First-principles data

Task: estimate the DFT-PBEsol result for YI3O9 (space group No. 14).
Answer: mean distance from the Y site to its 9 nearest neighbours 2.447 Å